Simulation summary

Formula, Space group, Functional, Result
Ti2NiAl3, "P63/mmc, no. 194", r²SCAN, bulk modulus B_0 133 GPa
FeIn(AsO4)2, "I-4m2, no. 119", r²SCAN+U, pressure derivative of the band gap 30.5 meV/GPa; calculated dE_g/d ln V -4.73 eV; calculated direct-gap volume deformation potential a_V -4.72 eV; slope of ln(magnetic moment) vs. ln(volume) 0.04; hydrostatic bulk modulus 155 GPa